Simulation summary

monolayer PtTe2 on Sn(100)
functional: r2SCAN+rVV10
unrelaxed work of adhesion: 0.554 J/m2
interfacial spacing: 3.044 Å
work function Φ of the contact: 4.192 eV
vacuum-level shift ΔE_vac upon sheet adsorption: 0.333 eV

monoclinic BiVO₄(010)/Zr₃GeO₈(001) stack
functional: r2SCAN+rVV10
ideal work of separation: 2.06 J/m2
shortest nearest-neighbor distance across the interface: 2.22 Å
interfacial dipole: 0.10 eV

La₂Hf₂O₇(110)/Sr₃BiN(110) stack
functional: r2SCAN+rVV10
ideal work of separation: 0.83 J/m2
shortest nearest-neighbor distance across the interface: 2.27 Å
interfacial dipole: 0.59 eV

PdHg(101)/PtO₂(110) stack
functional: r2SCAN+rVV10
remark: this method failed a lab check: work of separation
ideal work of separation: 1.90 J/m2